When Ca2Hg (space group Pnma) (r2SCAN structure, axes b < a < c) is calculated with HSE06 + Boltzmann transport with a constant relaxation time (remark: the same calculation in r2SCAN missed its lab check on Hall coefficients for a constant mean free path; so anisotropic that a polycrystal's value can lie far from the mean), the low-field ordinary Hall constant at 295 K for a field applied along the a direction (positive if hole-like) is -7.62 ×10⁻¹⁰ m³/C, the ordinary Hall effect (OHE) coefficient in a weak b-axis magnetic field at 295 K (negative for electrons) is -9.69 ×10⁻¹⁰ m³/C, the low-field ordinary Hall coeff. (295 K, B ∥ c, n-type negative) is -6.59 ×10⁻¹⁰ m³/C and the direction-averaged initial slope dρ_H/dB of the ordinary Hall resistivity at 295 K (negative if electron-like) is -7.96 ×10⁻¹⁰ m³/C.

When TlCu$_{2}$Te$_{2}$ (space group I4/mmm) (cell and coordinates from the r²SCAN meta-GGA) is calculated with PBEsol + Boltzmann transport with a constant mean free path (remark: the same calculation in r2SCAN missed its lab check; the mean Hall coefficient's sign depends on the scattering that is assumed; so anisotropic that a polycrystal's value can lie far from the mean), the low-field ordinary Hall constant at 295 K for a field applied along the a direction (positive if hole-like) is -0.083 ×10⁻¹⁰ m³/C, the low-field ordinary Hall coeff. (295 K, B ∥ c, n-type negative) is 5.06 ×10⁻¹⁰ m³/C and the direction-averaged initial slope dρ_H/dB of the ordinary Hall resistivity at 295 K (negative if electron-like) is 1.63 ×10⁻¹⁰ m³/C.

We ran r²SCAN+SOC + Boltzmann transport with a constant mean free path on CaAu$_{4}$Cd$_{2}$ (space group I4/mmm) (cell and coordinates from the r²SCAN meta-GGA) (remark: the same calculation in r2SCAN missed its lab check; a component's sign depends on the scattering that is assumed) and found that its low-field ordinary Hall constant at 295 K for a field applied along the a direction (positive if hole-like) is 2.06 ×10⁻¹⁰ m³/C, its low-field ordinary Hall coeff. (295 K, B ∥ c, n-type negative) is 1.56 ×10⁻¹⁰ m³/C and its direction-averaged initial slope dρ_H/dB of the ordinary Hall resistivity at 295 K (negative if electron-like) is 1.89 ×10⁻¹⁰ m³/C.

When MgCo$_{6}$Ge$_{6}$ (space group P6/mmm) (cell and coordinates from the r²SCAN meta-GGA) is calculated with HSE06 + Boltzmann transport with a constant mean free path (remark: the same calculation in r2SCAN missed its lab check; so anisotropic that a polycrystal's value can lie far from the mean), the low-field ordinary Hall constant at 295 K for a field applied along the a direction (positive if hole-like) is 6.33 ×10⁻¹⁰ m³/C, the low-field ordinary Hall coeff. (295 K, B ∥ c, n-type negative) is -5.97 ×10⁻¹⁰ m³/C and the direction-averaged initial slope dρ_H/dB of the ordinary Hall resistivity at 295 K (negative if electron-like) is 2.23 ×10⁻¹⁰ m³/C.

When LaNi2Ge2 (space group I4/mmm) (r2SCAN structure) is calculated with LAK + Boltzmann transport with a constant relaxation time (remark: the same calculation in r2SCAN missed its lab check on Hall coefficients for a constant mean free path), the low-field ordinary Hall constant at 295 K for a field applied along the a direction (positive if hole-like) is 2.34 ×10⁻¹⁰ m³/C, the low-field ordinary Hall coeff. (295 K, B ∥ c, n-type negative) is -1.20 ×10⁻¹⁰ m³/C and the direction-averaged initial slope dρ_H/dB of the ordinary Hall resistivity at 295 K (negative if electron-like) is 1.16 ×10⁻¹⁰ m³/C.

When YRh3Si2 (space group Imma) (r2SCAN structure, axes c < a < b) is calculated with LAK + Boltzmann transport with a constant mean free path (remark: the same calculation in r2SCAN missed its lab check; a component's sign depends on the scattering that is assumed; so anisotropic that a polycrystal's value can lie far from the mean), the low-field ordinary Hall constant at 295 K for a field applied along the a direction (positive if hole-like) is -3.14 ×10⁻¹⁰ m³/C, the ordinary Hall effect (OHE) coefficient in a weak b-axis magnetic field at 295 K (negative for electrons) is 25.5 ×10⁻¹⁰ m³/C, the low-field ordinary Hall coeff. (295 K, B ∥ c, n-type negative) is 30.2 ×10⁻¹⁰ m³/C and the direction-averaged initial slope dρ_H/dB of the ordinary Hall resistivity at 295 K (negative if electron-like) is 17.5 ×10⁻¹⁰ m³/C.

When alpha-V$_{2}$C (at the r2SCAN equilibrium geometry, lattice constants ordered a < c < b) is calculated with r²SCAN + Boltzmann transport with a constant mean free path (remark: this method missed its lab check), the low-field ordinary Hall constant at 295 K for a field applied along the a direction (positive if hole-like) is 8.29 ×10⁻¹⁰ m³/C, the ordinary Hall effect (OHE) coefficient in a weak b-axis magnetic field at 295 K (negative for electrons) is 2.06 ×10⁻¹⁰ m³/C, the low-field ordinary Hall coeff. (295 K, B ∥ c, n-type negative) is 5.01 ×10⁻¹⁰ m³/C and the direction-averaged initial slope dρ_H/dB of the ordinary Hall resistivity at 295 K (negative if electron-like) is 5.12 ×10⁻¹⁰ m³/C.

When Ta$_{2}$Si (space group I4/mcm) (cell and coordinates from the r²SCAN meta-GGA) is calculated with r²SCAN + Boltzmann transport with a constant mean free path (remark: this method missed its lab check; the bands' parts of the mean Hall coefficient nearly cancel, so unequal scattering could change even its sign), the low-field ordinary Hall constant at 295 K for a field applied along the a direction (positive if hole-like) is -0.904 ×10⁻¹⁰ m³/C, the low-field ordinary Hall coeff. (295 K, B ∥ c, n-type negative) is -6.27 ×10⁻¹⁰ m³/C and the direction-averaged initial slope dρ_H/dB of the ordinary Hall resistivity at 295 K (negative if electron-like) is -2.69 ×10⁻¹⁰ m³/C.

We ran LAK + Boltzmann transport with a constant relaxation time on Li$_{2}$PdGa (space group F-43m) (cell and coordinates from the r²SCAN meta-GGA) (remark: the same calculation in r2SCAN missed its lab check on Hall coefficients for a constant mean free path; the mean Hall coefficient's sign depends on the scattering that is assumed) and found that its normal Hall coefficient at 295 K (low field, negative for n-type conduction) is 0.485 ×10⁻¹⁰ m³/C.

We ran r²SCAN + Boltzmann transport with electron-phonon scattering on L12 VIr$_{3}$ (remark: this method missed its lab check on Hall coefficients for a constant mean free path) and found that its normal Hall coefficient at 295 K (low field, negative for n-type conduction) is 3.32 ×10⁻¹⁰ m³/C and its 295 K carrier Hall mobility (phonon scattering only) is 31 cm2/V·s.

When Sc$_{3}$TlC (space group Pm-3m) (cell and coordinates from the r²SCAN meta-GGA) is calculated with LAK + Boltzmann transport with a constant relaxation time (remark: the same calculation in r2SCAN missed its lab check on Hall coefficients for a constant mean free path; its Fermi surface is small, so slight doping could change this greatly), the normal Hall coefficient at 295 K (low field, negative for n-type conduction) is -123 ×10⁻¹⁰ m³/C.

We ran HSE06 + Boltzmann transport with a constant relaxation time on YPt$_{2}$Si$_{2}$ (space group I4/mmm) (cell and coordinates from the r²SCAN meta-GGA) (remark: the same calculation in r2SCAN missed its lab check on Hall coefficients for a constant mean free path) and found that its low-field ordinary Hall constant at 295 K for a field applied along the a direction (positive if hole-like) is 1.77 ×10⁻¹⁰ m³/C, its low-field ordinary Hall coeff. (295 K, B ∥ c, n-type negative) is -1.62 ×10⁻¹⁰ m³/C and its direction-averaged initial slope dρ_H/dB of the ordinary Hall resistivity at 295 K (negative if electron-like) is 0.637 ×10⁻¹⁰ m³/C.

We ran RPBE + Boltzmann transport with electron-phonon scattering on Heusler LuCu$_{2}$In (remark: the same calculation in r2SCAN missed its lab check on Hall coefficients for a constant mean free path; may not be converged; the functionals disagree on the Hall coefficient's sign) and found that its normal Hall coefficient at 295 K (low field, negative for n-type conduction) is -0.183 ×10⁻¹⁰ m³/C and its 295 K carrier Hall mobility (phonon scattering only) is 1.2 cm2/V·s.

When Lu$_{3}$Ir$_{2}$Ge$_{3}$ (space group Cmcm) (crystal structure from r²SCAN, cell edges a, b, c in order of increasing length) is calculated with HSE06 + Boltzmann transport with a constant mean free path (remark: the same calculation in r2SCAN missed its lab check; the mean Hall coefficient's sign depends on the scattering that is assumed; so anisotropic that a polycrystal's value can lie far from the mean), the low-field ordinary Hall constant at 295 K for a field applied along the a direction (positive if hole-like) is -8.58 ×10⁻¹⁰ m³/C, the ordinary Hall effect (OHE) coefficient in a weak b-axis magnetic field at 295 K (negative for electrons) is 0.629 ×10⁻¹⁰ m³/C, the low-field ordinary Hall coeff. (295 K, B ∥ c, n-type negative) is 3.06 ×10⁻¹⁰ m³/C and the direction-averaged initial slope dρ_H/dB of the ordinary Hall resistivity at 295 K (negative if electron-like) is -1.63 ×10⁻¹⁰ m³/C.

We ran LAK + Boltzmann transport with a constant relaxation time on ScNiSi3 (space group Cmmm) (r2SCAN structure, axes c < a < b) (remark: the same calculation in r2SCAN missed its lab check on Hall coefficients for a constant mean free path; a component's sign depends on the scattering that is assumed; so anisotropic that a polycrystal's value can lie far from the mean) and found that its low-field ordinary Hall constant at 295 K for a field applied along the a direction (positive if hole-like) is -0.898 ×10⁻¹⁰ m³/C, its ordinary Hall effect (OHE) coefficient in a weak b-axis magnetic field at 295 K (negative for electrons) is 2.48 ×10⁻¹⁰ m³/C, its low-field ordinary Hall coeff. (295 K, B ∥ c, n-type negative) is 0.504 ×10⁻¹⁰ m³/C and its direction-averaged initial slope dρ_H/dB of the ordinary Hall resistivity at 295 K (negative if electron-like) is 0.695 ×10⁻¹⁰ m³/C.

We ran HSE06 + Boltzmann transport with a constant mean free path on Mg$_{2}$Hg (space group Pnma) (r²SCAN geometry, b < a < c setting) (remark: the same calculation in r2SCAN missed its lab check; the mean Hall coefficient's sign depends on the scattering that is assumed) and found that its low-field ordinary Hall constant at 295 K for a field applied along the a direction (positive if hole-like) is 0.624 ×10⁻¹⁰ m³/C, its ordinary Hall effect (OHE) coefficient in a weak b-axis magnetic field at 295 K (negative for electrons) is -2.66 ×10⁻¹⁰ m³/C, its low-field ordinary Hall coeff. (295 K, B ∥ c, n-type negative) is 0.541 ×10⁻¹⁰ m³/C and its direction-averaged initial slope dρ_H/dB of the ordinary Hall resistivity at 295 K (negative if electron-like) is -0.498 ×10⁻¹⁰ m³/C.

When CrB-type SrGe (space group Cmcm) (structure optimized with r2SCAN, axes chosen so that b > a > c) is calculated with LAK + Boltzmann transport with a constant relaxation time (remark: the same calculation in r2SCAN missed its lab check on Hall coefficients for a constant mean free path; so anisotropic that a polycrystal's value can lie far from the mean), the low-field ordinary Hall constant at 295 K for a field applied along the a direction (positive if hole-like) is -4.53 ×10⁻¹⁰ m³/C, the ordinary Hall effect (OHE) coefficient in a weak b-axis magnetic field at 295 K (negative for electrons) is 21.1 ×10⁻¹⁰ m³/C, the low-field ordinary Hall coeff. (295 K, B ∥ c, n-type negative) is -8.14 ×10⁻¹⁰ m³/C and the direction-averaged initial slope dρ_H/dB of the ordinary Hall resistivity at 295 K (negative if electron-like) is 2.80 ×10⁻¹⁰ m³/C.

We ran PBEsol + Boltzmann transport with a constant relaxation time on LaRhGe$_{3}$ (space group I4mm) (cell and coordinates from the r²SCAN meta-GGA) (remark: the same calculation in r2SCAN missed its lab check on Hall coefficients for a constant mean free path) and found that its low-field ordinary Hall constant at 295 K for a field applied along the a direction (positive if hole-like) is 2.60 ×10⁻¹⁰ m³/C, its low-field ordinary Hall coeff. (295 K, B ∥ c, n-type negative) is 5.39 ×10⁻¹⁰ m³/C and its direction-averaged initial slope dρ_H/dB of the ordinary Hall resistivity at 295 K (negative if electron-like) is 3.53 ×10⁻¹⁰ m³/C.

We ran r²SCAN + Boltzmann transport with a constant mean free path on HfGa (space group Pbcm) (r2SCAN-relaxed structure, c < b < a) (remark: this method missed its lab check; so anisotropic that a polycrystal's value can lie far from the mean) and found that its low-field ordinary Hall constant at 295 K for a field applied along the a direction (positive if hole-like) is -4.72 ×10⁻¹⁰ m³/C, its ordinary Hall effect (OHE) coefficient in a weak b-axis magnetic field at 295 K (negative for electrons) is 1.34 ×10⁻¹⁰ m³/C, its low-field ordinary Hall coeff. (295 K, B ∥ c, n-type negative) is -10.2 ×10⁻¹⁰ m³/C and its direction-averaged initial slope dρ_H/dB of the ordinary Hall resistivity at 295 K (negative if electron-like) is -4.51 ×10⁻¹⁰ m³/C.

When Fe2P-type Pt$_{2}$Ge (cell and coordinates from the r²SCAN meta-GGA) is calculated with HSE06 + Boltzmann transport with a constant relaxation time (remark: the same calculation in r2SCAN missed its lab check on Hall coefficients for a constant mean free path; the mean Hall coefficient's sign depends on the scattering that is assumed), the low-field ordinary Hall constant at 295 K for a field applied along the a direction (positive if hole-like) is 2.51 ×10⁻¹⁰ m³/C, the low-field ordinary Hall coeff. (295 K, B ∥ c, n-type negative) is -7.36 ×10⁻¹⁰ m³/C and the direction-averaged initial slope dρ_H/dB of the ordinary Hall resistivity at 295 K (negative if electron-like) is -0.778 ×10⁻¹⁰ m³/C.

We ran r²SCAN + Boltzmann transport with electron-phonon scattering on bcc Rb (remark: this method missed its lab check on Hall coefficients for a constant mean free path) and found that its normal Hall coefficient at 295 K (low field, negative for n-type conduction) is -5.90 ×10⁻¹⁰ m³/C and its 295 K carrier Hall mobility (phonon scattering only) is 120 cm2/V·s.

We ran r²SCAN + Boltzmann transport with a constant mean free path on MoP2 (space group Cmc21) (r2SCAN structure, axes a < c < b) (remark: this method missed its lab check; a component's sign depends on the scattering that is assumed; so anisotropic that a polycrystal's value can lie far from the mean) and found that its low-field ordinary Hall constant at 295 K for a field applied along the a direction (positive if hole-like) is -14.1 ×10⁻¹⁰ m³/C, its ordinary Hall effect (OHE) coefficient in a weak b-axis magnetic field at 295 K (negative for electrons) is 7.49 ×10⁻¹⁰ m³/C, its low-field ordinary Hall coeff. (295 K, B ∥ c, n-type negative) is -20.5 ×10⁻¹⁰ m³/C and its direction-averaged initial slope dρ_H/dB of the ordinary Hall resistivity at 295 K (negative if electron-like) is -9.02 ×10⁻¹⁰ m³/C.

We ran LAK + Boltzmann transport with a constant mean free path on BaRhIn2 (space group Cmcm) (r2SCAN structure, axes a < c < b) (remark: the same calculation in r2SCAN missed its lab check) and found that its low-field ordinary Hall constant at 295 K for a field applied along the a direction (positive if hole-like) is -4.70 ×10⁻¹⁰ m³/C, its ordinary Hall effect (OHE) coefficient in a weak b-axis magnetic field at 295 K (negative for electrons) is 3.04 ×10⁻¹⁰ m³/C, its low-field ordinary Hall coeff. (295 K, B ∥ c, n-type negative) is 3.17 ×10⁻¹⁰ m³/C and its direction-averaged initial slope dρ_H/dB of the ordinary Hall resistivity at 295 K (negative if electron-like) is 0.502 ×10⁻¹⁰ m³/C.

When Nb7Ru6B8 (space group P6/m) (r2SCAN structure) is calculated with LAK + Boltzmann transport with a constant mean free path (remark: the same calculation in r2SCAN missed its lab check; a component's sign depends on the scattering that is assumed; so anisotropic that a polycrystal's value can lie far from the mean), the low-field ordinary Hall constant at 295 K for a field applied along the a direction (positive if hole-like) is 3.33 ×10⁻¹⁰ m³/C, the low-field ordinary Hall coeff. (295 K, B ∥ c, n-type negative) is -13.8 ×10⁻¹⁰ m³/C and the direction-averaged initial slope dρ_H/dB of the ordinary Hall resistivity at 295 K (negative if electron-like) is -2.38 ×10⁻¹⁰ m³/C.